Computed values

At the r2SCAN level, NbVW2S7Se (Pm) (remark: doubtful: it includes the strain energy of another functional's geometry) shows a mixing energy relative to Nb2W2S7Se and V2W2S7Se in the Pm structure of 10.04 meV per atom.